r2SCAN+rVV10 gives K substituting for Rb in Rb2PdI6 in Fm-3m (1 in 8) a substitutional energy of 0.2 eV.
PET-OMAD-S (machine-learned potential) predicts that Nb substituting for Ta (15-fold site) in Ta4Cr3 in Cmmm (1 in 16) has a substitutional energy of 0.2 eV.
PBEsol predicts that Au substituting for Zn (AuZn) in Ca3Mg7Zn2 in R-3m (substitution level 1/8) has a substitutional energy of -1.2 eV.
LDA predicts that Re substituting for Ni in L12 Ni3Fe in Pm-3m (1 in 24) (remark: doubtful: it includes the strain energy of another functional's geometry) has a substitutional energy of 0.6 eV.
HSE06 predicts that Si substituting for Al (site 1 of 5) in NiAg4Al5 in Pm (1 in 20) has a substitutional energy of 1.1 eV.
PET-OMat-S (machine-learned potential) predicts that Au substituting for Ga in Ti2GaN in P63/mmc (1 in 8) has a substitutional energy of 0.4 eV.
HSE06 predicts that Au substituting for Pt (AuPt) (8-fold site) in YPt3As in I4mm (substitution level 1/15) has a substitutional energy of 1.2 eV.
HSE06 predicts that Zr substituting for Hf (ZrHf) in BaPbHf2O6 in Amm2 (substitution level 1/6) (remark: doubtful: it includes the strain energy of another functional's geometry) has a substitutional energy of 0.2 eV.
r²SCAN predicts that Co substituting for Ga (CoGa) (6-fold site) in a sheet of gallium sesquisulfide (Ga2S3) (substitution level 1/16) has a substitutional energy of 0.8 eV.
PBEsol+D3 gives Pb substituting for Al (PbAl) in Ga3AlP4 in I2_12_12_1 (substitution level 1/4) (remark: doubtful: it includes the strain energy of another functional's geometry) a substitutional energy of 2.5 eV.
HSE06 gives P substituting for S (site 2 of 3) in Pb2STe in P1 (1 in 6) (remark: doubtful: it includes the strain energy of another functional's geometry) a substitutional energy of 1.9 eV.
HSE06+D3(BJ) gives Ga substituting for Mo (GaMo) in TaWMo2Se8 in Imm2 (substitution level 1/4) (remark: doubtful: it includes the strain energy of another functional's geometry) a substitutional energy of 4.2 eV.
r2SCAN+SOC gives Hf substituting for Ti (HfTi) (site 2 of 2) in Ti3NiS6 in P-31c (substitution level 1/12) (remark: doubtful: it includes the strain energy of another functional's geometry) a substitutional energy of -0.4 eV.
PET-MAD-S 1.6 (machine-learned potential) predicts that Cu substituting for Mo (CuMo) in MoAl5 in P6_322 (substitution level 1/8) has a substitutional energy of 2.2 eV.
HSE06 predicts that Lu substituting for Y (LuY) in Y2Pt9Sb in P4/mmm (substitution level 1/4) (remark: doubtful: it includes the strain energy of another functional's geometry) has a substitutional energy of -0.2 eV.
PBEsol gives Co substituting for Ni (CoNi) in Ni4AgIn in F-43m (substitution level 1/16) (remark: doubtful) a substitutional energy of 0.4 eV.
r²SCAN predicts that P substituting for Se (PSe) in Pb2SeTe in Pmm2 (substitution level 1/8) has a substitutional energy of 2.1 eV.
optPBE-vdW predicts that Nb substituting for Ge (NbGe) in lithium niobate-type zinc metagermanate (substitution level 1/8) (remark: doubtful: it includes the strain energy of another functional's geometry) has a substitutional energy of -2.6 eV.
r2SCAN+rVV10 predicts that Cr substituting for Mo (CrMo) (next to 9 Mo, 2 Ta and 3 Ti) in Ti3TaMo8 in Immm (substitution level 1/24) has a substitutional energy of 0.7 eV.
r²SCAN gives Co substituting for Ni (CoNi) (site 1 of 2) in Ni3AgAl4 in P4/mmm (substitution level 1/12) a substitutional energy of 0.4 eV.
HSE06 predicts that Ba substituting for La (BaLa) in La2Pt6PdB in R-3m (substitution level 1/8) (remark: doubtful: it includes the strain energy of another functional's geometry) has a substitutional energy of 1.5 eV.
MACE-MPA-0 (machine-learned potential) gives Ga substituting for Pt in L12 PtNi3 in Pm-3m (1 in 8) a substitutional energy of -0.8 eV.
HSE06 predicts that Cd substituting for Zn (CdZn) (site 1 of 2) in CrZn6 in I4/mmm (substitution level 1/24) (remark: doubtful: it includes the strain energy of another functional's geometry) has a substitutional energy of 0.2 eV.
PET-OMat-S (machine-learned potential) predicts that Au substituting for Pt (AuPt) (site 1 of 3) in monoclinic Pt3Si (substitution level 1/24) has a substitutional energy of 0.8 eV.